{"formula": "dissociation of adsorbed Ti(CH2) into adsorbed Ti and adsorbed CH2 on the mixed Si/Ti-terminated Ti5Si3(0001) surface", "xc": "harmonic transition-state theory on r2SCAN+rVV10//rev-vdW-DF2", "remark": "the same calculation in rev-vdW-DF2 missed its lab check on barriers; run without spin, with rev-vdW-DF2's change with spin added; the program warned about an electronic state; the saddle has no imaginary mode on a rigid slab", "log10 k_fwd (s⁻¹) at 200 °C": 12.0, "log10 k_fwd (s⁻¹) at 300 °C": 12.1, "log10 k_fwd (s⁻¹) at 400 °C": 12.2, "base-10 logarithm of the per-site reverse rate constant in s⁻¹ at 300 °C and unit coverages": 9.8}
{"formula": "V_S + F near the interface of amorphous SiO2 on single-layer MoS2", "case": "1.5 Å into the monolayer MoS2 from interface 1", "xc": "HSE06+D3(BJ)", "remark": "one site in one model; this method missed its lab check", "isotropic Mo-95 hyperfine coupling constant of the atom with the largest spin density, charge state 0 [MHz]": 58.0}
{"formula": "amorphous In-Ga oxide (In:Ga = 1:2)", "case": "O atom (bonded to 1 In and 2 Ga; 3.08 Å from the defect) at an O vacancy holding one H (charge +1; as H on metal; the missing O was bonded to 2 Ga; nearest metals Ga at 1.8 Å, Ga at 2.0 Å, Ga at 2.7 Å, In at 3.3 Å and In at 3.6 Å)", "xc": "r2SCAN", "remark": "not checked against measurements; a learned potential made the glass; without the cell's charged background, about 0.2 eV higher per unit of positive charge; with the core hole its sign may differ", "initial-state ΔBE(O 1s) vs. the O mean in the defect-free film [eV]": 0.35, "O 1s BE shift (initial state only, same atom, defective minus pristine) [eV]": 0.33}
{"formula": "F_i in an a-HfO2 stack with TiN(001) electrodes on both sides", "case": "2.2 Å inside the electrode from interface 1, 8.6×10¹³ per cm²", "xc": "LAK", "remark": "one site in one model; the defect moves or rebonds away from this site; only metastable here", "Bader charge on F [e]": -0.88}
{"formula": "clean AlN(0001) (2×2) Al-adatom surface", "case": "reaction B(C2H5)3(g) → B(C2H5)2* + C2H5* (dissociative adsorption; B(C2H5)2 goes to the Al adatom and C2H5 to the Al rest atom) at an adatom and the nearest rest atom (bare Al and bare Al), 1.00 nm² cell", "xc": "HSE06-D3(BJ)//r2SCAN+rVV10", "remark": "its k-points omit Γ, so the gap may be too wide", "computed E_LUMO − E_HOMO of the thin slab before the step (surface states counted) [eV]": 1.88, "highest occupied level of the slab relative to the vacuum level before the reaction [eV]": -4.66, "E_LUMO of the slab vs. vacuum (before the step) [eV]": -2.78, "computed transition-state bandgap of the thin slab with surface states included [eV]": 1.95, "computed band gap E_g of the thin slab with its surface states in the product-adsorbed configuration [eV]": 1.66}
{"formula": "amorphous InGaO_x (In/Ga = 1/5)", "case": "O atom (bonded to 1 In and 2 Ga; 2.86 Å from the defect) at an O vacancy holding two H (charge 0; as two H on metals; the missing O was bonded to 1 In and 2 Ga; nearest metals Ga at 1.6 Å, Ga at 2.1 Å, In at 2.4 Å, Ga at 3.2 Å and Ga at 3.6 Å)", "xc": "r2SCAN", "remark": "not checked against measurements; a learned potential made the glass; with the core hole its sign may differ", "initial-state ΔBE(O 1s) vs. the O mean in the defect-free film [eV]": -0.25, "O 1s BE shift (initial state only, same atom, defective minus pristine) [eV]": 0.08}
{"formula": "2-atom Ta cluster on the β-Si3N4(10-10) surface with NH2 and NH groups at 4.5 and 4.5 per nm², respectively", "case": "unreacted with the surface", "xc": "rev-vdW-DF2", "remark": "the same calculation in r2SCAN+rVV10 missed its lab check; may include a change of the surface itself; rests on an intact structure that is metastable against reacting with the surface; the flat form isn't level", "flat-lying to heaped or upright conversion energy [eV]": -0.30}
{"formula": "zircon-type hafnium silicate", "case": "N_O-N_O, charge +1, spin 1/2, about C1 symmetry", "xc": "DD-PBE0 on HSE06 geometries", "remark": "a lower, rearranged state exists", "integrated spin density summed over all Hf sites [electrons]": 0.03, "integrated spin density summed over all N sites [electrons]": 0.84, "integrated spin density summed over all O sites [electrons]": 0.09, "integrated spin density summed over all Si sites [electrons]": 0.04}
{"formula": "oxygen vacancy near the GeO2/Ge(111) interface", "case": "0.6 Å into the amorphous GeO2 from interface 1, at a site bonded to 2 Ge, Fermi level at the VBM of Ge, against O2 molecules", "xc": "HISS", "remark": "one site in one model; not checked against measurements", "E_form(q = +1) [eV]": 4.23, "E_form(q = 0) [eV]": 3.03, "E_form(q = -1) [eV]": 4.39, "E_form(q = -2) [eV]": 5.81}
{"formula": "surface reaction Al(C2H5)3Cl* → Al(C2H5)2Cl* + C2H5* over Al-terminated D0_23-ZrAl3(110)", "xc": "r2SCAN+rVV10//rev-vdW-DF2", "remark": "this method puts whole depositions too far uphill", "reaction energy with each species adsorbed separately [eV]": -0.67}
{"formula": "hydroxyl-terminated α-Al2O3(0001) (15.3 μ-OH/nm²)", "case": "band of the bend of CH bonded to two C (the 7th highest in wavenumber of 9 such; one mode per cell) at the reacting site after the step O-H* + SiPh(OMe)3 → O-SiPh(OMe)2* + MeOH, 1.4 nm² cell", "xc": "rev-vdW-DF2", "remark": "not checked against measurements; the product may have lower forms", "IR intensity per cell with the field normal to the surface [km/mol]": 0.5}
{"formula": "WZ Zn0.67Mg0.33O(0001) between Ti-terminated TiB2(0001) plates with no voltage across them", "case": "8 cation planes thick, ordered alloy with zigzag chains of the rarer cation, AlB2-type TiB2 strained to fit the film, single domain", "xc": "r2SCAN+rVV10", "remark": "not checked against measurements", "min. principal electrode strain for lattice matching to the film (tensile > 0) [%]": -7.3, "max. principal electrode strain for lattice matching to the film (tensile > 0) [%]": -7.2}
{"formula": "surface reaction HCHO_ads → HCO_ads + H_ads on Ru(0001) with 2.0 × 10¹⁴ cm⁻² of preadsorbed CH2CHCHCH2", "case": "1.02 nm² cell", "xc": "optB88-vdW//rev-vdW-DF2", "remark": "not checked against measurements; an adsorbed state may be short-lived", "reaction energy with each species adsorbed separately [eV]": -0.33}
{"formula": "titanium aluminum nitride TiAlN2", "sg": "I4_1/amd", "case": "migration of the Cd_N–V_N pair, an ordered alloy", "xc": "r2SCAN", "remark": "not checked against measurements; activation energies built on it missed their lab check", "activation energy for migration within the (001) plane [eV]": 3.82, "upper bound on the 3D migration barrier [eV]": 3.83}
{"formula": "O interstitial near the o-Hf0.5Zr0.5O2(100)/a-SiO2 interface", "case": "1.2 Å into the amorphous SiO2 from interface 1, bonded to 1 O + 1 Si at charge +2, bonded to 1 Hf + 1 Si at charge -2", "xc": "HSE06", "remark": "one site in one model; a metastable level; not converged with the cell's size; this method missed its lab check", "CTL (-1/-2) relative to the o-Hf0.5Zr0.5O2 VBM [eV]": 1.96, "(-1/-2) thermodynamic charge transition level referenced to the conduction-band minimum of orthorhombic Hf0.5Zr0.5O2, positive downward [eV]": 3.61, "defect level (-1/-2) above E_V of a-SiO2 [eV]": 2.49, "trap level (-1/-2) below E_C of a-SiO2 [eV]": 4.98}
{"formula": "cadmium telluride", "case": "Na_Cd-Cl_Te, charge 0, C3v symmetry", "xc": "HSE06 at r2SCAN's lattice", "remark": "the cell may be too small", "Cl–Na bond length at the defect (64-site supercell, single k-point) [Å]": 2.711}
{"formula": "ditungsten carbide", "sg": "P-31m", "case": "Nb_i", "xc": "r2SCAN", "remark": "not checked against measurements; it pushes an atom of W off its site", "Nb defect formation energy (reference: elemental bulk Nb) [eV]": 5.30}
{"formula": "SiO2 on Si0.75Ge0.25(001) strained to Si", "case": "O atom (bonded to 2 Si at 1.62 to 1.65 Å with an angle of 132°; 3.1 Å from the defect's centre; 1.5 Å into the amorphous SiO2 from the interface) at a Si dangling bond (backed by two Si and one Ge, a centre of the Pb family) (charge 0; spin moment 1 μB; 0.9 Å into the Si0.75Ge0.25 from the interface) in a stack", "xc": "HSE06 ΔSCF", "remark": "atoms' shifts narrowly missed their lab check; one small model of the interface; the alloy is an ordered stand-in; the mean of any spin-split line", "O 1s BE shift vs. the same atom without the defect [eV]": -0.02}
{"formula": "bare (-111) surface of monoclinic HfO2", "case": "reaction CCTBA → CO* + C11H10Co2O5* (dissociative adsorption), 1.31 nm² cell", "xc": "RPBE//r2SCAN+rVV10", "remark": "not checked against measurements", "energy of reaction, from isolated reactants to product [eV]": 2.69, "best-site reaction energy, separated reactants to product (best of the sites found) [eV]": 1.46}
{"formula": "O vacancy near the Al2O3/4H-SiC(0001) interface", "case": "5.4 Å into the amorphous Al2O3 from interface 1, the Si face, (0001), of 4H-SiC against Al2O3, total charge +1, reaction: H in the O vacancy → the vacancy + H on a nearby anion", "xc": "HSE06 + transition-state theory with a kT/h prefactor", "remark": "one path at one site in one model; not checked against measurements", "log10(k_forward [s⁻¹]), ZPE included, at 125 °C": -15.0, "log10(k_forward [s⁻¹]), ZPE included, at 400 °C": -3.4}
{"formula": "Ge(100)-(2×1):H with H–Ge–Ge–H dimers", "case": "C atom (in C4H12NSi; bonded to 3 H and C; one of 2 alike) of the adsorbed product of the step Ge-H* + SiH2(NEt2)2 → Ge-SiH2(NEt2)* + HNEt2, coverage 0.78 per nm²", "xc": "r2SCAN ΔSCF on r2SCAN+rVV10 geometries", "remark": "not checked against measurements; the product may have lower forms", "shift in C 1s core-electron binding energy from that of C bonded to 3 H and C in gas-phase SiH2(NEt2)2 [eV]": -0.70, "initial-state part of the C 1s shift (relative to C bonded to 3 H and C in gaseous SiH2(NEt2)2) [eV]": 0.42, "final-state (screening) part of the C 1s shift (relative to C bonded to 3 H and C in gaseous SiH2(NEt2)2) [eV]": -1.12}
{"formula": "indium aluminum arsenide InAl3As4", "sg": "P-43m", "case": "K_In, an ordered alloy", "xc": "DD-RSH-CAM", "lowest thermodynamically stable charge state [e]": -2}
{"formula": "sinoite (disilicon dinitride oxide)", "case": "Sb_Si, net spin 1 μB at charge 0 and 0 μB at charge -1", "xc": "HISS", "remark": "such values missed their lab check", "E_em^vert (e⁻ capture, initial q = 0) [eV]": 2.09, "vertical photoionization energy for electron emission from charge state -1 [eV]": 4.92, "vertical luminescence energy for valence-band hole capture, initial defect charge -1 [eV]": 2.51, "vertical hole photoionization energy of the defect in charge state 0 [eV]": 5.33}
{"formula": "surface reaction Mo(CH2CHCHCH2)3_ads → Mo(CH2CHCHCH2)2(CH2CHCHCH)_ads + H_ads on Mo(110) with 9.1 × 10¹⁴ cm⁻² of preadsorbed NH", "case": "1.75 nm² cell", "xc": "rev-vdW-DF2", "remark": "the layer has a lower arrangement that the search missed; the barrier may be too low, as DFT didn't follow the whole path", "stretched C-H bond length in the TS geometry (bond breaking) [Å]": 1.61, "ν‡ (magnitude of the imaginary frequency, fixed slab) [cm⁻¹]": 830, "net charge on the adsorbate at the saddle point (Bader partitioning) [e]": -1.41, "ΔZPE‡ (forward) [eV]": -0.18}
{"formula": "aqueous oxidation of the Si-Sb bond of Si(OH)3-SbH2 (a cluster model of antimony-doped silicon) by HO2⁻", "case": "3 further explicit waters, etchant at 1 mol/L, multistep oxidation", "xc": "ωB97M-V/SMD//B3LYP-D4", "remark": "this method missed its lab check", "free energy of activation ΔG_act (25 °C, max. rise from reactants or any prior minimum) [kJ/mol]": 36.2, "log10 of the Eyring rate constant per bond (s⁻¹) at 25 °C and 1 M etchant": 6.4, "log_10 of the second-order transition-state theory rate constant per bond in M⁻¹ s⁻¹ (25 °C, dilute limit)": 9.1}
{"formula": "amorphous-phase Ta2O5", "case": "reaction Ta-O + HBr → Ta-Br + H-O of one molecule with one Ta-O bond, at one 1.9 Å bond picked for a low transition state and for a low product, with the attacked Ta bonded to 5 O, and the leaving O to 2 Ta at an angle of 147° to the bond", "xc": "PBE0-D3(BJ) on r2SCAN+rVV10 geometries", "remark": "barely checked against measurements; a learned potential made the glass; probably about 0.2 eV too low, to judge by coupled cluster on molecules; the search is unsure in glasses with a metal; the attacked bond doesn't fully break", "E_TS (vs. free gas + empty glass) [eV]": 0.62, "E_TS − E(lowest state of the molecule beside the bond) [eV]": 0.25}
{"formula": "F⁻-induced Zr–N scission under aqueous conditions in the Zr(OH)3-NH2 cluster model of an oxidized zirconium nitride surface", "case": "3 further explicit waters, etchant at 1 mol/L, a path on which the metal first binds the new group", "xc": "r2SCAN-D4/SMD//B3LYP-D4", "remark": "this method missed its lab check; includes the metal's uptake of water; the metal may hold too few waters", "Gibbs energy of activation Δ‡G for TS1 measured from the isolated reactants (formation of the Zr-F bond, 25 °C) [kJ/mol]": -54.5}
{"formula": "the aqueous oxidation of the Si-Si bond of Si(OH)2-Si on an edge of a ten-atom cage cut from silicon and capped with H, as on a (100) face (a cluster model of silicon) by H2O2 with HCl", "case": "3 further explicit waters, etchant at 1 mol/L, its parts already together, an alternative to the lowest path found, multistep oxidation", "xc": "ωB97M-V/C-PCM//B3LYP-D4", "remark": "this method missed its lab check; probably too high, as this functional overestimates saddles with a long O-O bond", "free energy of activation ΔG_act (25 °C, max. rise from reactants or any prior minimum) [kJ/mol]": 103.4}
{"formula": "O at the Σ13(510)[001] symmetric tilt GB in bcc W", "case": "interstitial, 1.3 solute atoms per nm²", "xc": "r2SCAN + Landauer transport", "remark": "this method missed its lab check on pure metals' clean boundaries; may not be converged", "solute-induced increase in specific grain boundary resistance [fΩ m²]": 0.228, "Sharvin-corrected specific resistance [fΩ m²]": 1.02, "average electron reflection coefficient [%]": 47.2, "Landauer conductance per unit cross-sectional area [×10¹⁵ S/m²]": 0.4645}
{"formula": "single Y adatom on diamond(111) with one H on each top C atom", "xc": "r2SCAN+rVV10", "remark": "this method missed its lab check on barriers", "E_d (hopping, easiest direction) [eV]": 0.002}
{"formula": "amorphous 3:2:1 indium-gallium-zinc oxide", "case": "In atom (bonded to 5 O and 1 H; to 6 O without the defect; 2.31 Å from the defect) at an O vacancy holding one H (charge +1; as H on metal; the missing O was bonded to 4 In; nearest metals In at 2.0 Å, In at 2.2 Å, In at 2.2 Å, In at 2.3 Å and Ga at 3.3 Å)", "xc": "LAK on r2SCAN geometries", "remark": "such values missed their lab check, which had only other elements; a learned potential made the glass", "¹¹⁵In C_Q [MHz]": -195}
{"formula": "copper", "sg": "Fm-3m", "case": "Zn randomly substituted for Cu, 25.0 per 100 lattice sites", "xc": "LDA on PBEsol geometries", "DOS at E_F [states/(eV atom)]": 0.30}